First-principles data

Task: estimate the DFT (r2SCAN) result for a free-standing 0.81 nm diameter [111] nanowire of RuAl (space group Pm-3m) (20 atoms per repeat, as Al10Ru10).
Answer: broken-bond fraction of the ideal bulk-truncated structure (bulk bonds ≤ 3.1 Å) 31 % and fraction of undercoordinated atoms in the ideal bulk-cut structure 80 %

Task: estimate the DFT (r2SCAN) result for a free-standing 1.73 nm diameter [111] nanowire of Nb (space group Im-3m) (37 atoms per repeat).
Answer: broken-bond fraction of the ideal bulk-truncated structure (bulk bonds ≤ 3.45 Å) 16 % and fraction of undercoordinated atoms in the ideal bulk-cut structure 49 %

Task: estimate the DFT (r2SCAN) result for a free-standing [100] NW (diameter 1 nm) of cubic Ir (space group Fm3̄m) (periodic cell containing 21 atoms).
Answer: broken-bond fraction of the ideal bulk-truncated structure (bulk bonds ≤ 3.27 Å) 27 % and fraction of undercoordinated atoms in the ideal bulk-cut structure 76 %

Q: What does DFT (r2SCAN) give for a free-standing [21̄1̄0] NW (diameter 1.23 nm) of hexagonal Os (space group P6₃/mmc) (periodic cell containing 23 atoms)?
A: The broken-bond fraction of the ideal bulk-truncated structure (bulk bonds ≤ 3.21 Å) is 20 % and the fraction of undercoordinated atoms in the ideal bulk-cut structure is 61 %.

Task: estimate the DFT (PBEsol) result for a free-standing 0.63 nm diameter [100] nanowire of Pt (space group Fm-3m) (8 atoms per repeat).
Answer: broken-bond fraction of the ideal bulk-truncated structure (bulk bonds ≤ 3.32 Å) 44 % and fraction of undercoordinated atoms in the ideal bulk-cut structure 100 %

Task: estimate the DFT (r2SCAN) result for a free-standing 0.8 nm diameter [110] nanowire of W (space group Im-3m) (14 atoms per repeat).
Answer: broken-bond fraction of the ideal bulk-truncated structure (bulk bonds ≤ 3.3 Å) 37 % and fraction of undercoordinated atoms in the ideal bulk-cut structure 86 %

Task: estimate the DFT (r2SCAN) result for a free-standing [100] NW (diameter 0.57 nm) of cubic RuSi (space group Pm3̄m) (6-atom Ru₃Si₃ repeat unit).
Answer: broken-bond fraction of the ideal bulk-truncated structure (bulk bonds ≤ 3.03 Å) 43 % and fraction of undercoordinated atoms in the ideal bulk-cut structure 100 %

Task: estimate the DFT (PBEsol) result for a free-standing 0.85 nm diameter [110] nanowire of CoAl (space group Pm-3m) (20 atoms per repeat, as Al10Co10).
Answer: broken-bond fraction of the ideal bulk-truncated structure (bulk bonds ≤ 2.93 Å) 30 % and fraction of undercoordinated atoms in the ideal bulk-cut structure 80 %

Task: estimate the DFT (r2SCAN) result for a free-standing 1.09 nm diameter [110] nanowire of Ta (space group Im-3m) (24 atoms per repeat).
Answer: broken-bond fraction of the ideal bulk-truncated structure (bulk bonds ≤ 3.44 Å) 27 % and fraction of undercoordinated atoms in the ideal bulk-cut structure 75 %

Task: estimate the DFT (r2SCAN) result for a free-standing [010] NW (diameter 0.86 nm) of orthorhombic PtSi (space group Pnma) (14-atom Pt₇Si₇ repeat unit).
Answer: broken-bond fraction of the ideal bulk-truncated structure (bulk bonds ≤ 2.9 Å) 30 % and fraction of undercoordinated atoms in the ideal bulk-cut structure 79 %

Task: estimate the DFT (r2SCAN) result for a free-standing [111] NW (diameter 0.79 nm) of cubic TiN (space group Fm3̄m) (38-atom Ti₁₉N₁₉ repeat unit).
Answer: broken-bond fraction of the ideal bulk-truncated structure (bulk bonds ≤ 2.54 Å) 26 % and fraction of undercoordinated atoms in the ideal bulk-cut structure 63 %

Q: What does DFT (r2SCAN) give for a free-standing [0001] NW (diameter 0.87 nm) of hexagonal WC (space group P6̄m2) (16-atom W₈C₈ repeat unit)?
A: The broken-bond fraction of the ideal bulk-truncated structure (bulk bonds ≤ 2.64 Å) is 21 % and the fraction of undercoordinated atoms in the ideal bulk-cut structure is 62 %.